According to r2SCAN+rVV10, the reaction Mg-O-H* + LaCp3 → Mg-O-La(C5H5)2* + CpH (next cycle's ligand exchange; following O-H* + MgCp2 → O-Mg(C5H5)* + CpH and then O-Mg(C5H5)* + H2O → O-Mg(OH)* + CpH; the grafted Mg is bonded to two O and one OH of the surface) on α-cristobalite SiO2(101) with 4.9 single silanols per nm² (1.63 nm² cell) (remark: this method missed its lab check on barriers; the reference surface relaxed to a lower form; the starting fragment isn't quite the equation's) has an activation energy from the adsorbed state of 0.45 eV, a relative energy of the TS (separated reactants = 0) of -1.01 eV, a backward activation energy from the adsorbed product complex of 0.46 eV and an overall activation energy (maximum energy increase from any state to any later state, including desorption) of 0.45 eV.